crystal	symmetry	case	expt.	method	remark	result
In₂B₃N₅	#5	-	-	PET-MAD-S 1.6 (machine-learned potential)	-	average volume per atom 9.3 Å3/atom
B1 TiC	-	(001) biaxial strain, ε = +0.75%	-	PBEsol	-	frequency of the lowest Γ-point optical mode (negative values denote imaginary frequencies) 519.7 cm^-1
FeLa₂LiO₆	#148	-	-	r2SCAN	-	average volume per atom 11.2 Å3/atom
GaBNP	#187	fixed AlBNP cell	-	PBE+D3	without LO-TO splitting	maximum zone-center phonon frequency (no LO-TO splitting) 1024 cm^-1
FeMg₃Si₂O₈	#26	under uniaxial strain of +2.25% in the [010] direction	-	PBEsol	doubtful: the gap is so narrow that the bands may be inverted	average electron effective mass 3.48 m_e
NiNaNO₄	#62	-	-	r2SCAN	-	total magnetic moment per atom 0.29 μB/atom
MgCdSSe	#25	-	-	PBE	-	average volume per atom 26.3 Å3/atom
PbTi2HfO6	P4/mmm	-	-	PBEsol	-	D_calc 8.441 g/cm3; mean nearest-neighbour distance 2.073 Å; a-axis lattice constant 3.735 Å; c-axis lattice parameter 8.144 Å; mean Hf-site bond distance (CN = 12) 2.466 Å
GaIn₃TeSe₃	#6	(001) biaxial strain, ε = -2.25%	-	PBEsol+D3	-	average electron effective mass 0.11 m_e
ordered Si₁.₅Ge₁.₅N₄	#146	-	-	PBE	-	average electron effective mass 0.34 m_e
CdCaAsI	#25	under uniaxial strain of +3% in the [001] direction, other dimensions fixed	-	PBEsol	-	energy difference ΔE with respect to the unstrained lattice 2.382 meV/atom; σ_uniaxial (tensile > 0) 0.774 GPa
trigonal Se	-	under uniaxial strain of -3% in the [1-100] direction	unstrained Se (trigonal selenium, P3121): highest zone-centre phonon 237 cm⁻¹ (single crystal, A1, Raman)	PBE+D3(BJ)	without LO-TO splitting	maximum zone-center phonon frequency (no LO-TO splitting) 202 cm^-1